DFT results

Compound & Symmetry & System & Theory & Remark & Result \\
\hline
Ti-Pt-Pd compound Ti$_2$Pt$_2$Pd & P4/mbm & - & HSEsol & - & density of states within about 0.4 eV of the Fermi level 0.351 states/eV per atom \\
La$_2$Mn$_2$O$_3$Se$_2$ & I4/mmm & (100) surface plane, 8.1 Å thin film & WC & not the ground state; doubtful: it includes the strain energy of another functional's geometry & surface energy 1.00 J/m² \\
Hf$_2$SnS$_4$Se$_2$ & Cm & - & rev-vdW-DF2 & - & energy of formation -1.18 eV per atom \\
Sr-Rh-Ga compound SrRh$_2$Ga$_2$ & P4/nmm & (100) surface plane, 6.5 Å thin film & HLE17 & - & density of states within about 0.2 eV of the Fermi level 0.488 states/eV per atom \\
Ca-Tl compound CaTl$_3$ & Pm$\bar{3}$m & (111) surface plane, 11.0 Å thin film & MACE-MPA-0 (machine-learned potential) & - & surface energy 0.36 J/m² \\
magnesium cadmium zinc selenide Mg$_2$CdZnSe$_4$ & Cm & (010) surface plane, 6.3 Å thin film & r²SCAN & - & surface energy 0.44 J/m² \\
MnHfSb2 & P-3m1 & (10-10) surface, 13.7 Å film & HSE12 & - & density of states within about 0.2 eV of the Fermi level 0.258 states/eV per atom; spin polarisation near the Fermi level 10.37 %; largest spin moment on one atom 4.359 μB \\
yttrium nickel borocarbide (YNi$_2$B$_2$C) & I4/mmm & (100) surface plane, 7.0 Å thin film & LDA & - & work function 4.36 eV \\